Computed values

When NiIn4 in I4/mmm is calculated with r2SCAN meta-GGA, the formation enthalpy is 0.00 eV per atom. We ran rVV10 on ZnCdPb2O4 in I4mm and found that its formation enthalpy is -1.07 eV per atom. When CdBeSSe in Cm is calculated with PET-OMat-S (machine-learned potential), the formation enthalpy is -0.70 eV per atom. We ran PET-OMAD-S (machine-learned potential) on Al3InP2As2 in Fmm2 and found that its formation enthalpy is -0.42 eV per atom. When Zr3GeSn2 in Cm is calculated with LAK, the formation enthalpy is -0.37 eV per atom. When CaFe2PAs in I4mm is calculated with DFT-LDA (remark: doubtful: it includes the strain energy of another functional's geometry), the formation enthalpy is -0.83 eV per atom. When TiWZrC2 in R3m is calculated with GGA-PBEsol, the formation enthalpy is -0.61 eV per atom. When NbCo2Pt in P4/mmm is calculated with r2SCAN meta-GGA, the formation enthalpy is -0.31 eV per atom. We ran GGA-PBEsol on PbGe5 in I-4m2 and found that its formation enthalpy is 0.14 eV per atom. When ScInAl2N4 in Pm is calculated with MACE-MPA-0 (machine-learned potential), the formation enthalpy is -1.09 eV per atom. When TaTeF2 in P4/mmm is calculated with GGA-PBEsol, the formation enthalpy is -1.67 eV per atom. When BaNb4V2O16 in Amm2 is calculated with PBE+U, the formation enthalpy is -2.81 eV per atom. We ran PW91 on Mn2CuAgIn8 in P422 (remark: doubtful: it includes the strain energy of another functional's geometry) and found that its formation enthalpy is 0.06 eV per atom. When YAlO3 in R32 is calculated with MACE-MPA-0 (machine-learned potential), the formation enthalpy is -3.24 eV per atom. When YAlO3 (perovskite, Pnma) is measured, the formation enthalpy is -1813.4 kJ/mol (298 K). When AgScO2 in I41/amd is calculated with DFT-LDA (remark: doubtful: it includes the strain energy of another functional's geometry), the formation enthalpy is -2.33 eV per atom. We ran PET-OMat-S (machine-learned potential) on AuIn2Sn2 in C2/c and found that its formation enthalpy is -0.12 eV per atom. We ran GGA-PBE on VTaO4 in R-3m and found that its formation enthalpy is -2.40 eV per atom. We ran SevenNet-0 (machine-learned potential) on In4AlN5 in I4/mmm and found that its formation enthalpy is 0.06 eV per atom. We ran GGA-PBEsol on SiCO4 in P21 and found that its formation enthalpy is -1.83 eV per atom. When a two-dimensional crystal of TiMoS4 is calculated with DFT-LDA, the formation enthalpy is -1.09 eV per atom. We ran r2SCAN meta-GGA on Ti12Zn2TlSn in P-6m2 and found that its formation enthalpy is -0.13 eV per atom. We ran GGA-PBE on Sc4Ru2InAl in Pmmm and found that its formation enthalpy is -0.56 eV per atom. We ran r2SCAN meta-GGA on SrCoOTe in Cmcm (remark: doubtful: it includes the strain energy of another functional's geometry) and found that its formation enthalpy is -1.18 eV per atom. When Pb2SnTiO6 in Pmm2 is calculated with LAK (remark: doubtful: it includes the strain energy of another functional's geometry), the formation enthalpy is -2.20 eV per atom.